Simulation summary

1. SrCl2 (Pnnm, no. 58): PBEsol compression modulus 11 GPa; vs experiment: SrCl2 (fluorite, Fm-3m): bulk modulus = 37.88 GPa (single crystal, 300 K, adiabatic, resonance)